Computed values

| formula | method | remark | result |
|---|---|---|---|
| Ag(100) substrate with a pseudomorphic Pd coating | RPBE | the same calculation in r2SCAN+rVV10 missed its lab check on wetting; this method wrongly makes the bulk metal magnetic | energy per atom to add monolayer 1 from the unstrained bulk metal (negative if it wets) 0.27 eV; energy per atom to add monolayer 2 from the unstrained bulk metal 0.07 eV; energy per atom to add monolayer 3 from the unstrained bulk metal 0.02 eV; change in surface energy from the first monolayer, against the bulk metal 0.49 J/m² |
| V(100) substrate with a pseudomorphic Au coating | RPBE | the same calculation in r2SCAN+rVV10 missed its lab check on wetting; the slab's magnetism may be an artefact | energy per atom to add monolayer 1 from the unstrained bulk metal (negative if it wets) -1.00 eV; energy per atom to add monolayer 2 from the unstrained bulk metal -0.09 eV; energy per atom to add monolayer 3 from the unstrained bulk metal 0.06 eV; change in surface energy from the first monolayer, against the bulk metal -1.76 J/m²; binding energy per atom of the first monolayer against free atoms (positive if bound) 3.46 eV; energy per atom to bury the first monolayer under the substrate's top layer 1.20 eV |
| Ta(100) substrate with a pseudomorphic Ag coating | DFT-PBEsol | the same calculation in r2SCAN+rVV10 missed its lab check on wetting | energy per atom to add monolayer 1 from the unstrained bulk metal (negative if it wets) -0.50 eV; energy per atom to add monolayer 2 from the unstrained bulk metal -0.17 eV; energy per atom to add monolayer 3 from the unstrained bulk metal 0.07 eV; change in surface energy from the first monolayer, against the bulk metal -0.74 J/m²; binding energy per atom of the first monolayer against free atoms (positive if bound) 3.58 eV; energy per atom to bury the first monolayer under the substrate's top layer 2.23 eV |
| Au(111) substrate with a pseudomorphic Ta coating | DFT-PBEsol | the same calculation in r2SCAN+rVV10 missed its lab check on wetting | energy per atom to add monolayer 1 from the unstrained bulk metal (negative if it wets) 0.89 eV; energy per atom to add monolayer 2 from the unstrained bulk metal -0.14 eV; energy per atom to add monolayer 3 from the unstrained bulk metal 0.12 eV; change in surface energy from the first monolayer, against the bulk metal 1.97 J/m²; binding energy per atom of the first monolayer against free atoms (positive if bound) 8.04 eV; energy per atom to bury the first monolayer under the substrate's top layer -0.93 eV |
| pseudomorphic Ag on Rh(111) | RPBE | the same calculation in r2SCAN+rVV10 missed its lab check on wetting | energy per atom to add monolayer 1 from the unstrained bulk metal (negative if it wets) -0.14 eV; energy per atom to add monolayer 2 from the unstrained bulk metal 0.13 eV; energy per atom to add monolayer 3 from the unstrained bulk metal 0.17 eV; change in surface energy from the first monolayer, against the bulk metal -0.35 J/m²; binding energy per atom of the first monolayer against free atoms (positive if bound) 2.16 eV; energy per atom to bury the first monolayer under the substrate's top layer 0.71 eV |
| Ti(0001) substrate with a pseudomorphic Zr coating | RPBE | the same calculation in r2SCAN+rVV10 missed its lab check on wetting; the slab's magnetism may be an artefact | energy per atom to add monolayer 1 from the unstrained bulk metal (negative if it wets) 0.13 eV; energy per atom to add monolayer 2 from the unstrained bulk metal 0.15 eV; energy per atom to add monolayer 3 from the unstrained bulk metal 0.15 eV; change in surface energy from the first monolayer, against the bulk metal 0.27 J/m²; binding energy per atom of the first monolayer against free atoms (positive if bound) 5.53 eV; energy per atom to bury the first monolayer under the substrate's top layer 0.20 eV |
| Mo(110) substrate with a pseudomorphic Ti coating | rev-vdW-DF2 | the same calculation in r2SCAN+rVV10 missed its lab check on wetting | energy per atom to add monolayer 1 from the unstrained bulk metal (negative if it wets) -0.54 eV; energy per atom to add monolayer 2 from the unstrained bulk metal 0.07 eV; change in surface energy from the first monolayer, against the bulk metal -1.22 J/m²; binding energy per atom of the first monolayer against free atoms (positive if bound) 5.92 eV; energy per atom to bury the first monolayer under the substrate's top layer 0.17 eV |
| Mo grown pseudomorphically on clean WC(0001) with W termination | rev-vdW-DF2 | the same calculation in r2SCAN+rVV10 missed its lab check on wetting | energy per atom to add monolayer 1 from the unstrained bulk metal (negative if it wets) 0.40 eV; energy per atom to add monolayer 2 from the unstrained bulk metal 0.05 eV; energy per atom to add monolayer 3 from the unstrained bulk metal 0.32 eV; change in surface energy from the first monolayer, against the bulk metal 0.88 J/m²; binding energy per atom of the first monolayer against free atoms (positive if bound) 6.36 eV |
| Ir(100) substrate with a pseudomorphic Pd coating | rev-vdW-DF2 | the same calculation in r2SCAN+rVV10 missed its lab check on wetting | energy per atom to add monolayer 1 from the unstrained bulk metal (negative if it wets) -0.54 eV; energy per atom to add monolayer 2 from the unstrained bulk metal -0.03 eV; energy per atom to add monolayer 3 from the unstrained bulk metal 0.05 eV; change in surface energy from the first monolayer, against the bulk metal -1.16 J/m²; binding energy per atom of the first monolayer against free atoms (positive if bound) 4.56 eV; energy per atom to bury the first monolayer under the substrate's top layer 0.95 eV |
| Pt(100) substrate with a pseudomorphic Al coating | r²SCAN+rVV10 | this method missed its lab check on wetting | energy per atom to add monolayer 1 from the unstrained bulk metal (negative if it wets) -1.48 eV; energy per atom to add monolayer 2 from the unstrained bulk metal -0.30 eV; energy per atom to add monolayer 3 from the unstrained bulk metal -0.01 eV; change in surface energy from the first monolayer, against the bulk metal -3.07 J/m²; binding energy per atom of the first monolayer against free atoms (positive if bound) 5.22 eV; energy per atom to bury the first monolayer under the substrate's top layer -1.44 eV |
| Hf(0001) substrate with a pseudomorphic Pd coating | DFT-PBEsol | the same calculation in r2SCAN+rVV10 missed its lab check on wetting | energy per atom to add monolayer 1 from the unstrained bulk metal (negative if it wets) -1.13 eV; energy per atom to add monolayer 2 from the unstrained bulk metal 0.73 eV; energy per atom to add monolayer 3 from the unstrained bulk metal 0.36 eV; change in surface energy from the first monolayer, against the bulk metal -2.09 J/m²; binding energy per atom of the first monolayer against free atoms (positive if bound) 5.57 eV; energy per atom to bury the first monolayer under the substrate's top layer 0.55 eV |
| coherent epitaxial Pb layer on clean TaC(100) | DFT-PBEsol | the same calculation in r2SCAN+rVV10 missed its lab check on wetting | energy per atom to add monolayer 1 from the unstrained bulk metal (negative if it wets) 0.02 eV; change in surface energy from the first monolayer, against the bulk metal 0.03 J/m² |
| Hf grown pseudomorphically on clean TiN(111) with Ti termination | r²SCAN+rVV10 | this method missed its lab check on wetting; the slab's magnetism may be an artefact | energy per atom to add monolayer 1 from the unstrained bulk metal (negative if it wets) -0.03 eV; energy per atom to add monolayer 2 from the unstrained bulk metal 0.16 eV; energy per atom to add monolayer 3 from the unstrained bulk metal 0.17 eV; change in surface energy from the first monolayer, against the bulk metal -0.07 J/m²; binding energy per atom of the first monolayer against free atoms (positive if bound) 6.72 eV |
| pseudomorphic Co on Rh(111) | DFT-PBEsol | the same calculation in r2SCAN+rVV10 missed its lab check on wetting | energy per atom to add monolayer 1 from the unstrained bulk metal (negative if it wets) 0.28 eV; energy per atom to add monolayer 2 from the unstrained bulk metal 0.06 eV; energy per atom to add monolayer 3 from the unstrained bulk metal 0.25 eV; change in surface energy from the first monolayer, against the bulk metal 0.71 J/m²; binding energy per atom of the first monolayer against free atoms (positive if bound) 5.54 eV; energy per atom to bury the first monolayer under the substrate's top layer -0.25 eV |
| pseudomorphic Ru on fcc Co(100) | DFT-PBEsol | the same calculation in r2SCAN+rVV10 missed its lab check on wetting | energy per atom to add monolayer 1 from the unstrained bulk metal (negative if it wets) 0.49 eV; energy per atom to add monolayer 2 from the unstrained bulk metal 0.65 eV; energy per atom to add monolayer 3 from the unstrained bulk metal 0.50 eV; change in surface energy from the first monolayer, against the bulk metal 1.29 J/m²; binding energy per atom of the first monolayer against free atoms (positive if bound) 7.28 eV; energy per atom to bury the first monolayer under the substrate's top layer 0.19 eV |
| Zr(0001) substrate with a pseudomorphic Au coating | DFT-PBEsol | the same calculation in r2SCAN+rVV10 missed its lab check on wetting | energy per atom to add monolayer 1 from the unstrained bulk metal (negative if it wets) -0.83 eV; energy per atom to add monolayer 2 from the unstrained bulk metal 0.18 eV; energy per atom to add monolayer 3 from the unstrained bulk metal 0.24 eV; change in surface energy from the first monolayer, against the bulk metal -1.51 J/m²; binding energy per atom of the first monolayer against free atoms (positive if bound) 4.56 eV; energy per atom to bury the first monolayer under the substrate's top layer 0.39 eV |
| pseudomorphic Nb on Pd(110) | RPBE | the same calculation in r2SCAN+rVV10 missed its lab check on wetting; the program warned about an electronic state; the slab's magnetism may be an artefact | energy per atom to add monolayer 1 from the unstrained bulk metal (negative if it wets) 0.03 eV; change in surface energy from the first monolayer, against the bulk metal 0.05 J/m²; binding energy per atom of the first monolayer against free atoms (positive if bound) 6.35 eV; energy per atom to bury the first monolayer under the substrate's top layer -1.13 eV |
| coherent epitaxial Ti layer on a one-monolayer-thick WSe₂ sheet | r²SCAN+rVV10 | this method missed its lab check on wetting | energy per atom to add monolayer 1 from the unstrained bulk metal (negative if it wets) 1.56 eV; energy per atom to add monolayer 2 from the unstrained bulk metal -0.07 eV; energy per atom to add monolayer 3 from the unstrained bulk metal 0.30 eV; change in surface energy from the first monolayer, against the bulk metal 2.65 J/m²; binding energy per atom of the first monolayer against free atoms (positive if bound) 3.32 eV |
| Al(110) substrate with a pseudomorphic Re coating | r²SCAN+rVV10 | this method missed its lab check on wetting | energy per atom to add monolayer 1 from the unstrained bulk metal (negative if it wets) 1.36 eV; energy per atom to add monolayer 2 from the unstrained bulk metal 0.29 eV; energy per atom to add monolayer 3 from the unstrained bulk metal -0.17 eV; change in surface energy from the first monolayer, against the bulk metal 1.94 J/m²; binding energy per atom of the first monolayer against free atoms (positive if bound) 6.60 eV; energy per atom to bury the first monolayer under the substrate's top layer -1.48 eV |
| coherent epitaxial Re layer on clean TiC(100) | RPBE | the same calculation in r2SCAN+rVV10 missed its lab check on wetting | energy per atom to add monolayer 1 from the unstrained bulk metal (negative if it wets) 1.75 eV; energy per atom to add monolayer 2 from the unstrained bulk metal -0.91 eV; energy per atom to add monolayer 3 from the unstrained bulk metal 0.71 eV; change in surface energy from the first monolayer, against the bulk metal 3.00 J/m²; binding energy per atom of the first monolayer against free atoms (positive if bound) 5.29 eV |
| coherent epitaxial Nb layer on clean TiC(100) | r²SCAN+rVV10 | this method missed its lab check on wetting | energy per atom to add monolayer 1 from the unstrained bulk metal (negative if it wets) 0.54 eV; energy per atom to add monolayer 2 from the unstrained bulk metal 0.31 eV; energy per atom to add monolayer 3 from the unstrained bulk metal 0.13 eV; change in surface energy from the first monolayer, against the bulk metal 0.92 J/m²; binding energy per atom of the first monolayer against free atoms (positive if bound) 6.22 eV |
| pseudomorphic W on Ag(100) | rev-vdW-DF2 | the same calculation in r2SCAN+rVV10 missed its lab check on wetting | energy per atom to add monolayer 1 from the unstrained bulk metal (negative if it wets) 2.66 eV; energy per atom to add monolayer 2 from the unstrained bulk metal 0.02 eV; change in surface energy from the first monolayer, against the bulk metal 5.06 J/m²; binding energy per atom of the first monolayer against free atoms (positive if bound) 6.07 eV; energy per atom to bury the first monolayer under the substrate's top layer -0.87 eV |
| pseudomorphic Ru on Ti(0001) | rev-vdW-DF2 | the same calculation in r2SCAN+rVV10 missed its lab check on wetting; the slab's magnetism may be an artefact; includes a change of the substrate itself | energy per atom to add monolayer 1 from the unstrained bulk metal (negative if it wets) -0.37 eV; energy per atom to add monolayer 2 from the unstrained bulk metal 0.91 eV; change in surface energy from the first monolayer, against the bulk metal -0.81 J/m²; binding energy per atom of the first monolayer against free atoms (positive if bound) 7.53 eV; energy per atom to bury the first monolayer under the substrate's top layer -0.20 eV |
| Hf(0001) substrate with a pseudomorphic Al coating | RPBE | the same calculation in r2SCAN+rVV10 missed its lab check on wetting; the slab's magnetism may be an artefact | energy per atom to add monolayer 1 from the unstrained bulk metal (negative if it wets) -0.48 eV; energy per atom to add monolayer 2 from the unstrained bulk metal 0.07 eV; energy per atom to add monolayer 3 from the unstrained bulk metal 0.04 eV; change in surface energy from the first monolayer, against the bulk metal -0.85 J/m²; binding energy per atom of the first monolayer against free atoms (positive if bound) 3.64 eV; energy per atom to bury the first monolayer under the substrate's top layer 0.25 eV |
| pseudomorphic Rh on Al(100) | DFT-PBEsol | the same calculation in r2SCAN+rVV10 missed its lab check on wetting | energy per atom to add monolayer 1 from the unstrained bulk metal (negative if it wets) -0.50 eV; energy per atom to add monolayer 2 from the unstrained bulk metal 0.61 eV; energy per atom to add monolayer 3 from the unstrained bulk metal -0.03 eV; change in surface energy from the first monolayer, against the bulk metal -0.99 J/m²; binding energy per atom of the first monolayer against free atoms (positive if bound) 7.18 eV; energy per atom to bury the first monolayer under the substrate's top layer -1.34 eV |
| pseudomorphic Os on bare TiN(100) | DFT-PBEsol | the same calculation in r2SCAN+rVV10 missed its lab check on wetting | energy per atom to add monolayer 1 from the unstrained bulk metal (negative if it wets) 2.42 eV; energy per atom to add monolayer 2 from the unstrained bulk metal -0.09 eV; energy per atom to add monolayer 3 from the unstrained bulk metal 0.88 eV; change in surface energy from the first monolayer, against the bulk metal 4.35 J/m²; binding energy per atom of the first monolayer against free atoms (positive if bound) 7.04 eV |
| pseudomorphic platinum on TiN(111) with a complete oxygen monolayer in the next nitrogen sites | RPBE | the same calculation in r2SCAN+rVV10 missed its lab check on wetting; a layer relaxed to another structure in this method; an idealized termination | energy per atom to add monolayer 1 from the unstrained bulk metal (negative if it wets) 1.54 eV; energy per atom to add monolayer 2 from the unstrained bulk metal 0.14 eV; change in surface energy from the first monolayer, against the bulk metal 3.20 J/m²; binding energy per atom of the first monolayer against free atoms (positive if bound) 3.29 eV |
| pseudomorphic W on bare WC(0001), ending in W | rev-vdW-DF2 | the same calculation in r2SCAN+rVV10 missed its lab check on wetting | energy per atom to add monolayer 1 from the unstrained bulk metal (negative if it wets) 0.54 eV; energy per atom to add monolayer 2 from the unstrained bulk metal 0.15 eV; energy per atom to add monolayer 3 from the unstrained bulk metal 0.33 eV; change in surface energy from the first monolayer, against the bulk metal 1.18 J/m²; binding energy per atom of the first monolayer against free atoms (positive if bound) 8.19 eV |
| pseudomorphic Fe on Re(0001) | RPBE | the same calculation in r2SCAN+rVV10 missed its lab check on wetting | energy per atom to add monolayer 1 from the unstrained bulk metal (negative if it wets) 0.18 eV; energy per atom to add monolayer 2 from the unstrained bulk metal -0.01 eV; energy per atom to add monolayer 3 from the unstrained bulk metal 0.22 eV; change in surface energy from the first monolayer, against the bulk metal 0.43 J/m²; binding energy per atom of the first monolayer against free atoms (positive if bound) 4.09 eV; energy per atom to bury the first monolayer under the substrate's top layer 0.27 eV |
| epitaxial Al film lattice-matched in plane to bare Ta-terminated θ-TaN(0001) | r²SCAN+rVV10 | this method missed its lab check on wetting; the slab's magnetism may be an artefact | energy per atom to add monolayer 1 from the unstrained bulk metal (negative if it wets) -1.04 eV; energy per atom to add monolayer 2 from the unstrained bulk metal -0.12 eV; energy per atom to add monolayer 3 from the unstrained bulk metal -0.02 eV; change in surface energy from the first monolayer, against the bulk metal -2.25 J/m²; binding energy per atom of the first monolayer against free atoms (positive if bound) 4.78 eV |
| Al(110) substrate with a pseudomorphic V coating | rev-vdW-DF2 | the same calculation in r2SCAN+rVV10 missed its lab check on wetting | energy per atom to add monolayer 1 from the unstrained bulk metal (negative if it wets) 1.07 eV; energy per atom to add monolayer 2 from the unstrained bulk metal 0.40 eV; energy per atom to add monolayer 3 from the unstrained bulk metal -0.36 eV; change in surface energy from the first monolayer, against the bulk metal 1.48 J/m²; energy per atom to bury the first monolayer under the substrate's top layer -1.20 eV |
| Pd(110) substrate with a pseudomorphic Zn coating | RPBE | the same calculation in r2SCAN+rVV10 missed its lab check on wetting; the program warned about an electronic state; the slab's magnetism may be an artefact | energy per atom to add monolayer 1 from the unstrained bulk metal (negative if it wets) -1.32 eV; energy per atom to add monolayer 3 from the unstrained bulk metal -0.15 eV; change in surface energy from the first monolayer, against the bulk metal -1.89 J/m²; binding energy per atom of the first monolayer against free atoms (positive if bound) 2.06 eV; energy per atom to bury the first monolayer under the substrate's top layer 0.05 eV |